Simulation summary

compound & system & theory & remark & integrated spin density in charge state -1 [μB] & nearest-neighbor distance of the Ga atom, to Ga, charge state -1 [Å] & IAO atomic charge of Ga for the defect in charge state -1 [e] & largest Hirshfeld atomic magnetic moment, on Ga, in charge state -1 [μB] \\
\hline
substitutional Ga on the As site near the interface of Al$_{2}$O$_{3}$ on In$_{0.5}$Ga$_{0.5}$As(110) & 5.1 Å into the In$_{0.5}$Ga$_{0.5}$As from interface 1, the upper (110) face of In$_{0.5}$Ga$_{0.5}$As against Al$_{2}$O$_{3}$, site bonded to 2 Ga + 2 In & hybrid DFT (HSE06) & one site in one model & 1 & 2.400 & -0.33 & 0.23 \\